Simulation summary

ZrHf2C3 (space group P21/m) by MACE-MPA-0 (machine-learned potential) => volume 12.8 Å³/atom
ZnSnO2 (space group P21/m) by PBEsol+D3(BJ) => formation energy -1.29 eV/atom